DFT results

Formula, Symmetry, Case, Method, Surface energy per unit area [J m⁻²]
LaAlSi3, "I4mm, No. 107", (101) facet, DFT-r2SCAN, 0.8
CeAuSb, "P63/mmc, No. 194", (0001) facet, r²SCAN+rVV10, 1.1
BaPt5, "P6/mmm, No. 191", (21-31) facet, DFT-r2SCAN, 1.5
ScCu2, "I4/mmm, No. 139", (112) facet, DFT-r2SCAN, 1.5
RbAcRh4As4, "P4/mmm, No. 123", (001) facet, r²SCAN+rVV10, 0.5
Nb5SiSb2, I4/mcm, (100) surface, DFT-r2SCAN, 1.6
SrCu4As2, R-3m, (10-14) surface, DFT-PBE, 0.7
RbAu5Sn4, P-3m1, (0001) surface, DFT-PBE, 0.3
HgCd2Cl6, R-3m, (0001) surface, r²SCAN+rVV10, 0.1
cubic zinc peroxide, -, (100) facet, r²SCAN+rVV10, 1.0
LiPt, Pm-3m, (210) surface, DFT-PBE, 1.2
SrLa2Ir3Sn3, "Amm2, No. 38", (031) facet, DFT-PBE, 1.0
Zr2Al5Sn, "P4/mmm, No. 123", (101) facet, DFT-r2SCAN, 1.4
SrPdBi, "Pnma, No. 62", (210) facet, r²SCAN+rVV10, 0.8
U3Si, Pm-3m, (211) surface, DFT-PBE, 1.9
LiThCu2P2, "P-3m1, No. 164", (01-12) facet, DFT-r2SCAN, 0.7
Pd4P, P-421c, (112) surface, DFT-r2SCAN, 1.4
2H-CdI2, P-3m1, (01-13) surface, r²SCAN+rVV10, 0.2
BaNi4Ge, "Cmmm, No. 65", "(010) facet, no spin", DFT-r2SCAN, 1.0
Ti4Re2Hg, P4/nmm, (001) surface, r²SCAN+rVV10, 0.9
δ′-niobium nitride, -, (10-10) facet, DFT-PBE, 2.2
TiPd, "P4/mmm, No. 123", (001) facet, r²SCAN+rVV10, 2.3
OsGa2, "Fddd, No. 70", (001) facet, r²SCAN+rVV10, 2.3
ThAuPb, "F-43m, No. 216", (110) facet, DFT-r2SCAN, 0.8
B2 ScAu, -, (100) facet, DFT-r2SCAN, 1.6
Li2CuSn, F-43m, (110) surface, DFT-r2SCAN, 0.8
SrAlGeH, "R-3m, No. 166", (0001) facet, r²SCAN+rVV10, 0.5
TbFe2Si2, "I4/mmm, No. 139", "(001) facet, another cut, no spin", DFT-r2SCAN, 1.8
InOF, Fddd, (011) surface, DFT-r2SCAN, 0.9
Li2Sr3Rh7, "R-3m, No. 166", (01-12) facet, DFT-r2SCAN, 1.2
C15 ZrV2, Fd-3m, (311) surface, DFT-r2SCAN, 1.9
NbIrPt, "Imm2, No. 44", (112) facet, DFT-r2SCAN, 2.5